hydrogen-terminated (100) surface of Si0.5Ge0.5 (2×1 reconstruction, one H per dimer atom), reaction Si-H* + MgCp2 → Si-Mg(C5H5)* + CpH (ligand exchange on a hydrogen-ended surface), 1.22 nm² simulation cell by HSE06-D3(BJ)//r2SCAN+rVV10 (remark: not checked against measurements; one random arrangement of the alloy) → pre-reaction adsorption energy, negative when bound -0.61 eV, ΔE_rxn from the separated reactants to the separated products 0.44 eV, E(adsorbed products) − E(separated reactants), before desorption 0.00 eV, E_des of the gaseous product 0.43 eV